## BiSb3Se3Te3 (Cm)
PBE+D3(BJ) results
energy of mixing from Sb4Se3Te3 and Bi4Se3Te3 in the C2/m structure: -0.907 meV/atom

## Bi3SbSe3Te3 (Cm)
LDA results
remark: doubtful: it includes the strain energy of another functional's geometry
energy of mixing from Sb4Se3Te3 and Bi4Se3Te3 in the C2/m structure: -1.119 meV/atom